Computed values

Formula & Symmetry & Case & Theory & Remark & Result \\
\hline
Mg$_5$Sb & Cmmm, no. 65 & (100)-oriented surface, d$_{slab}$ = 8.9 Å & r2SCAN+D3(BJ) & doubtful: the k-mesh, or the interpolation on it, may be too coarse & density of states within about 0.2 eV of the Fermi energy 0.388 states/eV per atom \\
K$_2$Na$_2$PdPtAs$_4$ & C2/m, no. 12 & - & WC & - & harmonic mean of the directional hole effective masses 0.623 m₀ \\
Ta2Ni3 & P4/nmm & (110) surface, 8.9 Å film & PBEsol & - & calculated band gap 0.00 eV \\
InGa2Te2Se & Cm & sheet, 2 layers & TASK & - & conduction-band effective mass 0.42 m₀ \\